Sc3Ag2 [P4/mmm] by DFT-r2SCAN -> Sc–Ag nearest-neighbor distance 2.94 angstrom, Sc–Sc nearest-neighbor distance 3.29 angstrom
Tl4U3PuSe8 [R-3m] by r2SCAN+rVV10 -> U–Se nearest-neighbor distance 2.93 angstrom, Pu–Se nearest-neighbor distance 2.94 angstrom, Tl–Se nearest-neighbor distance 3.30 angstrom
Rh2AuAl3 [P4/mmm] by DFT-r2SCAN -> Rh–Al nearest-neighbor distance 2.57 angstrom, Au–Al nearest-neighbor distance 2.76 angstrom
Ca2Ni3As4 [P4mm] by DFT-r2SCAN -> Ni–As nearest-neighbor distance 2.35 angstrom, Ca–As nearest-neighbor distance 3.08 angstrom
SrNi2Al [R-3m] by DFT-r2SCAN -> Ni–Al nearest-neighbor distance 2.42 angstrom, Sr–Ni nearest-neighbor distance 2.95 angstrom
Sc2RuGe2 [Immm] by DFT-r2SCAN -> Ge–Ge nearest-neighbor distance 2.47 angstrom, Ru–Ge nearest-neighbor distance 2.47 angstrom, Sc–Ge nearest-neighbor distance 2.80 angstrom
BaRh5P2 [Immm] by DFT-r2SCAN -> Rh–P nearest-neighbor distance 2.27 angstrom, Ba–Rh nearest-neighbor distance 3.25 angstrom
Rb3ScCr2S6 [C2/m] by DFT-r2SCAN -> Cr–S nearest-neighbor distance 2.48 angstrom, Sc–S nearest-neighbor distance 2.59 angstrom, Rb–S nearest-neighbor distance 3.20 angstrom
GdRhIn2 [Cmcm] by DFT-r2SCAN -> Rh–In nearest-neighbor distance 2.76 angstrom, Gd–Rh nearest-neighbor distance 2.85 angstrom
SrCa2Cu [Cmcm] by DFT-r2SCAN -> Ca–Cu nearest-neighbor distance 3.05 angstrom, Sr–Cu nearest-neighbor distance 3.16 angstrom
FrNa2F3 [I4/mmm] by DFT-r2SCAN -> Na–F nearest-neighbor distance 2.20 angstrom, Fr–F nearest-neighbor distance 3.06 angstrom
NaSrCuS2 [P2/c] by DFT-r2SCAN -> Cu–S nearest-neighbor distance 2.13 angstrom, Na–S nearest-neighbor distance 2.81 angstrom, Sr–S nearest-neighbor distance 3.01 angstrom